When Ca₆Sn₂NH (space group Fm3̄m) is calculated with hybrid DFT (HSE06), the computed least direct gap is 0.99 eV.
We ran DFT (r2SCAN) on Li₃UO₃N (space group Imm2) and found that its formation energy is -2.35 eV per atom.
When the (01-15) surface of BaW6Br3Cl11 (space group R3) is calculated with DFT (r2SCAN), the surface energy is 0.21 J/m².
We ran Meep, on r2SCAN+rVV10 with the gap of HSE06 on CdZnSn₂Sb₄ (space group I4̄) and found that its wire-grid extinction ratio at 193 nm is 12.6 dB and its wire-grid transmittance at 193 nm is 30 %.
When Yb₂HfO₄ (space group Pbam) is calculated with DFT (r2SCAN), the computed band gap is 0.10 eV.
We ran DFT (r2SCAN) on CsCuS₂ (space group Cmcm) and found that its net magnetic moment is 0.00 μB per atom.
We ran DFT (r2SCAN) on Li₂Nb₅Pd (space group P4mm) and found that its formation energy is -0.05 eV per atom.
When MnTe₂ (space group P3̄m1) is calculated with DFT (r2SCAN), the width of the hyperbolic range of photon energy is 0.00 eV, the chroma C* is 6, the lightness L* is 74, the redness a* is 4, the yellowness b* is 5 and the least plasma energy over polarisations is 3.85 eV.